DFT results

Q: What does optB88-vdW give for a (100) slab of N5Ti4 (I4/m) (9.9 Å film)?
A: The calculated band gap is 0.0 eV.

Q: What does r²SCAN give for the (101) surface of Y5AuCu4 (P4/mmm) (10.2 Å film)?
A: The calculated band gap is 0.0 eV.

Task: estimate the HSE result for LiO3Ru (Pnma).
Answer: calculated band gap 0.0 eV

Task: estimate the DFT-LDA result for Br3Cs4Cu (Cmmm).
Answer: calculated band gap 2.3 eV

Q: What does HSE give for FeOSe (P2_1/c)?
A: The calculated band gap is 2.2 eV.

Q: What does HSE give for CaNi4Sn2 (I4/mcm)?
A: The calculated band gap is 0.0 eV.

Task: estimate the HSE result for a (010) slab of ordered In0.25Al0.75As0.75Sb0.25 (Cm) (8.3 Å film).
Answer: calculated band gap 1.7 eV

Q: What does HSE06+D3(BJ) give for a sheet of PtPdSe4 (C2/m) (1 layer)?
A: The calculated band gap is 1.2 eV.

Task: estimate the GGA-PBEsol result for a (100) slab of Ag2CaSn (Pmmn) (12.2 Å film).
Answer: calculated band gap 0.0 eV

Q: What does rSCAN give for Ge2MoSi4W2 (Fmm2)?
A: The calculated band gap is 0.0 eV.

Q: What does r2SCAN+SOC give for the (11-20) surface of RbSmSe2 (R-3m) (4.3 Å film)?
A: The calculated band gap is 0.6 eV.

Task: estimate the BEEF-vdW result for a (100) slab of Cs2H4Pd (P4_2/mnm) (12.2 Å film).
Answer: calculated band gap 2.5 eV

Q: What does r²SCAN give for a (0001) thin film of Ca2Mg4Zn (about 15 Å thick (on the ordered crystal's own axes), with Cd for the outermost Mg)?
A: The calculated band gap is 0.0 eV.

Q: What does HSE give for a (010) slab of HfPdSb (Pnma) (8.7 Å film)?
A: The calculated band gap is 0.0 eV.

Q: What does HSE give for a (11-20) slab of Al2Au2LaZn (P-3m1) (6.6 Å film)?
A: The calculated band gap is 0.0 eV.

Q: What does HISS give for a (001) thin film of PdRh4 (about 14 Å thick ({110} on the underlying cubic axes), with Pt for the outermost Rh)?
A: The calculated band gap is 0.0 eV.

Task: estimate the HSE03+SOC result for CsRbIn2O2 (Cm).
Answer: calculated band gap 1.1 eV

Task: estimate the GGA-PBEsol result for the (110) surface of La2Ni (C2/m) (10.5 Å film).
Answer: calculated band gap 0.0 eV

Task: estimate the r²SCAN result for HfRu6Zn (P-6m2).
Answer: calculated band gap 0.0 eV

Q: What does optB88-vdW give for a (100) slab of Ag2CuInSe4 (I-42m) (7.1 Å film)?
A: The calculated band gap is 0.0 eV.

Q: What does HSE give for AgF6NiRb2 (Fm-3m)?
A: The calculated band gap is 0.0 eV.

Q: What does SCAN give for MgZnCdS2Se (Cc)?
A: The calculated band gap is 2.4 eV.

Q: What does r²SCAN give for a (101) slab of NiPTa4 (P4/mcc) (7.6 Å film)?
A: The calculated band gap is 0.0 eV.

Task: estimate the DFT-LDA result for an ultrathin sheet of Se6Sn2V (R-3) (1 layer) (remark: not the ground state; doubtful).
Answer: calculated band gap 0.0 eV

Q: What does r²SCAN give for a (111) slab of NNi6Zn2 (Fm-3m) (12.5 Å film)?
A: The calculated band gap is 0.0 eV.

Task: estimate the evGW0@PBEsol result for Hg3S4Sn (P-43m).
Answer: calculated band gap 0.9 eV

Task: estimate the r²SCAN result for Mo13W2 (P-1).
Answer: calculated band gap 0.0 eV

Task: estimate the HSE result for a (110) slab of HfMoNb2 (P4/mmm) (9.1 Å film).
Answer: calculated band gap 0.0 eV

Experimentally, bulk Sc2Se3 (Fddd) has a band gap of 2.13 eV.
Q: What does DFT-LDA give for an ultrathin sheet of scandium(III) selenide (P-3m1) (3 layers)?
A: The calculated band gap is 1.3 eV.

Q: What does HSE give for a (100) slab of CrIr (Pmma) (12.5 Å film)?
A: The calculated band gap is 0.0 eV.

Q: What does N12-SX give for the (100) surface of MgAl2GeN4 (I-42m) (11.3 Å film)?
A: The calculated band gap is 1.0 eV.

Task: estimate the HSE result for Br5STaTl2 (I4mm).
Answer: calculated band gap 2.6 eV